{"formula": "Sn2KI5", "sg": "I4/mcm", "xc": "r2SCAN+rVV10 shifted to the HSE06 gap", "index of refraction at 589 nm for light polarized perpendicular to the c-axis": 2.87, "RI at 589 nm (along c)": 2.65}
{"formula": "Pr2C3N6", "sg": "C2/m", "xc": "r2SCAN shifted to the HSE06 gap", "refractive index for 589 nm light polarised parallel to the b-axis": 1.81, "refractive index at 589 nm for light polarized at 3° to a": 1.86, "refractive index at 589 nm nearly normal to the ab plane": 2.62}
{"formula": "Sn2Cr3Mn3O16", "sg": "Cm", "xc": "r2SCAN+U shifted to the HSE06 gap", "refractive index n for 589 nm light polarised at 30° to the c axis": 2.37, "refractive index at 589 nm for light polarized at 30° to a": 2.65, "refractive index for 589 nm light polarised parallel to the b-axis": 2.73}
{"formula": "Tl2Rb3Br9", "sg": "P-3m1", "xc": "r2SCAN+rVV10 shifted to the HSE06 gap", "index of refraction at 589 nm for light polarized perpendicular to the c-axis": 2.15, "RI at 589 nm (along c)": 2.10}
{"formula": "Mo2Dy5O12", "sg": "C2", "xc": "r2SCAN+U shifted to the HSE06 gap", "RI at 589 nm (along c)": 2.14, "n (λ = 589 nm, E nearly ⊥ bc)": 2.35, "refractive index at 589 nm nearly normal to the ac plane": 2.86}
{"formula": "RbK2Ag3Bi2", "sg": "R-3m", "xc": "r2SCAN+rVV10 shifted to the HSE06 gap", "index of refraction at 589 nm for light polarized perpendicular to the c-axis": 4.27, "RI at 589 nm (along c)": 6.16}
{"formula": "C12H10Cl2N2S2", "sg": "P2_1/c", "xc": "r2SCAN+rVV10 shifted to the HSE06 gap", "refractive index n for 589 nm light polarised at 31° to the c axis": 1.82, "refractive index for 589 nm light polarised parallel to the b-axis": 1.84, "refractive index at 589 nm for light polarized at 50° to a": 2.19}
{"formula": "KLiZn2Cl6", "sg": "C2/c", "xc": "r2SCAN+rVV10 shifted to the HSE06 gap", "refractive index for 589 nm light polarised parallel to the b-axis": 1.66, "refractive index at 589 nm for light polarized at 6° to a": 1.66, "refractive index at 589 nm nearly normal to the ab plane": 1.68}